formula	space group	case	theory	remark	result
hexafluorobutadiene adsorbed on Si(100)-(2×1), with one OH and one H on each dimer, and every OH on the same side of the row	-	coverage 0.85 per nm², reacted: split into C4F5 (on Si) and F (on Si), 1 C-F bond opened	ωB97M-V//r2SCAN+rVV10	not checked against measurements; other products may be lower	reactive adsorption energy from the gas (negative if exothermic) -3.05 eV
gas-phase dissociative ionization e⁻ + CoCp(CO)2 → Co(CO)2 + Cp⁺ + 2 e⁻	-	-	ωB97M-V//ωB97X-D3(BJ)	not checked against measurements; unsure, as CCSD(T) disagrees	thermochemical threshold energy at 0 K 11.65 eV
amorphous InGaZnO4 (a-InGaZnO4)	-	H atom (of a hydroxyl; nearest O at 0.979 and 1.97 Å; its O has In at 2.13 Å (which has 5 O), In at 2.19 Å (6 O)) at interstitial H (charge +1; as a hydroxyl; nearest metals Zn at 2.3 Å, In at 2.5 Å, In at 2.6 Å, Ga at 2.8 Å and Zn at 3.0 Å)	HSE06 on r2SCAN geometries	such values missed their lab check, which had only other elements; a learned potential made the glass	quadrupole coupling C_Q of ²H 0.253 MHz; field-gradient asymmetry η 0.09
normal near-interfacial Ge-Ge bond in a nitrided-GeO2-on-Ge structure ((001) orientation)	-	1.1 Å into the Ge from interface 2, total charge +1, reaction: Ge-H-Ge → Ge-Ge + H on a nearby anion	DFT-r2SCAN	one path at one site in one model; the products have a lower arrangement; not checked against measurements	reverse barrier 2.30 eV; reaction energy (final less initial state) -0.56 eV
amorphous Al2O3 with 7.2 OH per nm²	-	reaction [C5H7O2]* + Mo(NMe2)4 → NMe2* + [C5H7O2]Mo(NMe2)3* (Mo(NMe2)4 = tetrakis(dimethylamido)molybdenum) at a full inhibitor layer of acetylacetone (enol) (bound by Hacac + OH* → C5H7O2* + H2O; 3.6 per nm²), 1.11 nm² cell, gas at 10 Pa	transition-state theory on rev-vdW-DF2//r2SCAN+rVV10	not checked against measurements; a higher saddle may lie on the way; from a constrained structure, not a true saddle; in the adsorbed product the ligand only bridges to the surface; one patch of a glass that a learned potential made; the product can fall back, so it assumes a further step that takes 1 s; the slab has a lower form; with estimated vibrations	log10 of the net rate per site in s⁻¹, ignoring competing reactions (150 °C) -36.4; log10 of the net rate per site in s⁻¹, ignoring competing reactions (250 °C) -32.9; log10 of the net rate per site in s⁻¹, ignoring competing reactions (350 °C) -30.6
the gas-phase dissociative ionization e⁻ + MoO2Cl(OtBu) → MoO2Cl⁺ + OtBu + 2 e⁻	-	-	r2SCAN-D4//ωB97X-D3(BJ)	not checked against measurements	thermochemical threshold energy at 0 K 13.61 eV
pristine copper (111) substrate	-	Cl atom (bonded to 3 Cu of the surface) of reacted Al2Cl6 (split into Al2Cl5 (on Cu) and Cl (on Cu)), coverage 1.14 per nm²	r2SCAN ΔSCF on r2SCAN+rVV10 geometries	not checked against measurements; other products may be lower	core-level Cl 2p3/2 binding-energy shift (relative to Cl bonded to 2 Al in gaseous Al2Cl6, after adding the adsorbate-free surface's work function) -4.44 eV; initial-state part of the Cl 2p3/2 shift (relative to Cl bonded to 2 Al in gaseous Al2Cl6, after adding the adsorbate-free surface's work function) -1.39 eV; final-state (screening) part of the Cl 2p3/2 shift (relative to Cl bonded to 2 Al in gaseous Al2Cl6, after adding the adsorbate-free surface's work function) -3.05 eV
O vacancy in an m-HfO2(010) stack contacted on both sides by TiN(001) electrodes	-	7.2 Å from the electrode's outer plane at interface 2, in the monoclinic HfO2, at a site bonded to 3 Hf, 9.4×10¹³ per cm²	LAK	one site in one model; not checked against measurements	formation energy at the electrode's Fermi level (against O2 molecules) 6.79 eV; scavenging energy to move this site's O into the electrode (negative if favourable) (on an inner site of the electrode's N, which is pushed towards the interface or into it) 7.06 eV; scavenging energy to move this site's O into the electrode (negative if favourable) (in a vacancy of N that the electrode already has) 2.35 eV; energy to move this site's O to the nearer interface (negative if favourable) 1.28 eV
Ag(110) substrate with a pseudomorphic Ni coating	-	-	rev-vdW-DF2	the same calculation in r2SCAN+rVV10 missed its lab check on wetting; two layers have merged into one denser, buckled layer	energy per atom to add monolayer 2 from the unstrained bulk metal 0.58 eV; energy per atom to add monolayer 3 from the unstrained bulk metal -0.06 eV
initially clean Ir(100) after adsorption of 20.4 H atoms per nm²	-	reaction H(g) → H(surface), 1.18 nm² cell	rev-vdW-DF2//r2SCAN+rVV10	r2SCAN+rVV10 missed its lab check	mean reaction energy (from zero up to this coverage) -2.99 eV
α-cristobalite SiO2(101) with 4.9 Si-H per nm²	-	reaction Si-H* + Ru(tmm)(CO)3 → Si-Ru(CO)3(tmm·H)* (Ru(tmm)(CO)3 = tricarbonyl(trimethylenemethane)ruthenium), 1.63 nm² cell	ωB97M-V//r2SCAN+rVV10	r2SCAN+rVV10 missed its lab check on barriers	activation barrier (from the adsorbed state) 2.79 eV; transition-state energy (relative to the separated reactants) 2.32 eV
Ni	Fm-3m	Zn on Ni's site at the 1/2⟨110⟩ edge dislocation, Burgers vector 1/2⟨110⟩, line along ⟨112⟩, glide plane (111), one defect per 8.7 Å of line	RPBE	-	distance from Zn to its nearest atom (in the bulk) 2.54 Å; Löwdin charge of Zn (in the bulk) 0.89 e; Hirshfeld moment of Zn (in the bulk) 0.05 μB
monoclinic hafnia	P21/c	Al at the Hf position adjacent to the H interstitial, charge -1, spin 1/2, about C1 symmetry, nucleus: Hf with 7 O at 2.06 to 2.28 Å, 3.27 Å from the atom with the most spin	r2SCAN on HSE06 geometries	hardly checked against measurements for such a metal; this charge is never the stable one; the orbital term is left out, and may be large; the isotropic part lacks core polarization	isotropic ¹⁷⁷Hf hyperfine coupling a -14.1 MHz; axial ¹⁷⁷Hf hyperfine coupling b (A∥ = a + 2b) 2.22 MHz
bare Ru(0001)	-	reaction [CH3S]* + Ru(tmm)(CO)3 → [CH3S]Ru(tmm)(CO)2* + CO (Ru(tmm)(CO)3 = tricarbonyl(trimethylenemethane)ruthenium) at a full inhibitor layer of methanethiol (bound by MeSH → CH3S* + ½ H2; 6.3 per nm²), 1.57 nm² cell, gas at 10 Pa	transition-state theory on optB88-vdW//r2SCAN+rVV10	not checked against measurements; an unconfirmed saddle; with estimated vibrations	Arrhenius activation energy of the reaction from the adsorbed state (250 °C) 1.77 eV; log10 of the rate constant of the reaction from the adsorbed state in s⁻¹ (250 °C) -4.6; log10 of the reverse rate constant in s⁻¹ (250 °C) 11.4; log10 of the reaction probability per collision (250 °C) -19.4
antipolar orthorhombic Hf0.5Zr0.5O2 (Pbca) with 3.12 cat.% La, 3.12 cat.% Ga and charge-compensating oxygen vacancies (1.56% of O sites)	-	stress-free, one quasi-random Hf15Zr15LaGaO63 cell	r2SCAN+rVV10	-	mean Bader charge of La 2.13 e; mean Bader charge of Hf 2.72 e; mean Bader charge of Zr 2.69 e; mean Bader charge of Ga 2.01 e; mean Bader charge of O -1.35 e
Al7InN8	Cm	As at the In position, an ordered alloy	G0W0 from r2SCAN + r2SCAN relaxation energies	the host's gap may be too narrow; not converged with the cell's size; not checked against measurements	transition level above valence band (+2/0) 3.45 eV
the gas-phase reaction Al(N(CH3)2)2(iPr-amd) → Al(N(CH3)2)(iPr-amd) + N(CH3)2	-	iPr-amd: N,N'-diisopropylacetamidinate	rev-vdW-DF2//PBE0-D3(BJ)	not checked against measurements	reaction enthalpy at 298 K 369.5 kJ/mol
single Re atom on freestanding monolayer 1H-MoS2 with one Mo and three adjacent S atoms removed from the upper face	-	-	rev-vdW-DF2 on r2SCAN+rVV10 geometries	the same calculation in r2SCAN+rVV10 missed its lab check; a second code binds it more weakly	binding energy (at its deepest site, against the free atom, positive if bound) 8.47 eV
Re_Mo + H adatom pair in a suspended 2H-MoTe2 monolayer	-	-	DFT-HSE06	the same atoms are lower as another defect; not checked against measurements	binding energy (positive if they attract) (between neutral defects) 0.31 eV
Al vacancy on Al/Cu-terminated θ-CuAl2(101)	-	top atoms shifted to the lowest form found in the cut's own cell	RPBE + transition-state theory with r2SCAN vibrations	the same calculation in r2SCAN missed its lab check on pure metals' adatoms; its lowest form is Al vacancy plus Al on Cu's site plus Cu on Al's site; this form of the face wouldn't be stable in equilibrium; the path runs obliquely to this direction	log10 of the defect's own diffusion coefficient in cm²/s at 300 °C (along [-1-11]) -7.6
dissociation of adsorbed CHCCHCCH into adsorbed CHCCH and CHC on the Al-terminated RuAl(100) surface	-	-	RPBE//rev-vdW-DF2	no saddle was found on the path	energy of the proposed path's top above the adsorbed reactant 1.77 eV
activated complex through which WOCl4 and Al(CH3)3 exchange ligands in the gas phase to form WO(CH3)Cl3 and Al(CH3)2Cl	-	singlet path, step 1 of 2	ωB97X-D3(BJ)	-	W-Cl distance (bond that the reaction breaks) 2.45 Å; W-Cl Mayer bond order (bond that the reaction breaks) 0.64; Al-C distance (bond that the reaction breaks) 2.06 Å; Al-C Mayer bond order (bond that the reaction breaks) 0.69; W-C distance (bond that the reaction forms) 2.55 Å; W-C Mayer bond order (bond that the reaction forms) 0.42
gas-phase reaction SiH2(NHtBu)2 → SiH(NHtBu)2 + H	-	-	a collision-limit estimate on PBE0-D3(BJ)	not checked against measurements	log10 of an upper bound on the high-pressure rate constant in s⁻¹ (200 °C) -23.8; log10 of an upper bound on the high-pressure rate constant in s⁻¹ (300 °C) -16.7; log10 of an upper bound on the high-pressure rate constant in s⁻¹ (400 °C) -11.7
Au(111) substrate with a pseudomorphic Pd coating	-	-	rev-vdW-DF2	the same calculation in r2SCAN+rVV10 missed its lab check on wetting	energy per atom to add monolayer 1 from the unstrained bulk metal (negative if it wets) 0.25 eV; energy per atom to add monolayer 2 from the unstrained bulk metal 0.13 eV; energy per atom to add monolayer 3 from the unstrained bulk metal 0.04 eV; change in surface energy from the first monolayer, against the bulk metal 0.54 J/m²; binding energy per atom of the first monolayer against free atoms (positive if bound) 3.77 eV; energy per atom to bury the first monolayer under the substrate's top layer -0.39 eV